- surface reaction NH₃(ads) + F(ads) → NH₂(ads) + HF(ads) on Mo(110) bearing 10.7 preadsorbed F per nm², in-plane cell area 1.12 nm²: r²SCAN+rVV10//rev-vdW-DF2 (remark: the same calculation in rev-vdW-DF2 missed its lab check on clean surfaces' barriers; an adsorbed state may be short-lived; the layer has a lower arrangement that the search missed; the layer rearranges into a higher form than its reference, and a lower one may exist) reverse E_a relative to isolated adsorbed products 0.43 eV